Simulation summary

Within r²SCAN+rVV10, Al2MgSe4 (No. 166) is found to have a G of 20 GPa and an elastic modulus (E) of 51 GPa. Within r²SCAN+rVV10, Ga2TeSe (R3m) is found to have a G of 18 GPa and an elastic modulus (E) of 44 GPa. L10-ordered AuFe was studied in r²SCAN, where its G equals 50 GPa and its elastic modulus (E) equals 135 GPa. half-Heusler TiFeTe was studied in r²SCAN, where its G equals 83 GPa and its elastic modulus (E) equals 212 GPa. Within r²SCAN, holmium vanadate (No. 14) is found to have a G of 50 GPa and an elastic modulus (E) of 132 GPa. Within r²SCAN+rVV10, BeCu2GeSe4 (No. 82) is found to have a G of 37 GPa and an elastic modulus (E) of 94 GPa. Within r²SCAN, tristrontium aluminate (No. 139) is found to have a G of 76 GPa and an elastic modulus (E) of 191 GPa. Re2BrCl7 (P21/c) was studied in r²SCAN+rVV10, where its G equals 11 GPa and its elastic modulus (E) equals 26 GPa. Cu8YSr3O16 (No. 81) was studied in r²SCAN, where its G equals 51 GPa and its elastic modulus (E) equals 136 GPa. Mg3Si4B6F40 (No. 147) was studied in r²SCAN, where its G equals 9 GPa and its elastic modulus (E) equals 22 GPa. AgAlTe2 (I-42d) was studied in r²SCAN, where its G equals 17 GPa and its elastic modulus (E) equals 47 GPa. manganese(II) orthosilicate (No. 139) was studied in r²SCAN, where its G equals 95.9 GPa and its elastic modulus (E) equals 250 GPa. In experiments on Mn2SiO4 (olivine, Pnma), the shear modulus is 54.6 GPa (single crystal, 298 K, Hill average of single-crystal constants, resonance). Within r²SCAN, Au3HSe2O8 (No. 2) is found to have a G of 7 GPa and an elastic modulus (E) of 19 GPa. VMnMg3O5 (No. 8) was studied in r²SCAN+U, where its G equals 112 GPa and its elastic modulus (E) equals 274 GPa. Within r²SCAN+U, MnPdF6 (R-3) is found to have a G of 28 GPa and an elastic modulus (E) of 66 GPa. Within r²SCAN+U, SrBiMnFeO6 (R3) is found to have a G of 83 GPa and an elastic modulus (E) of 212 GPa.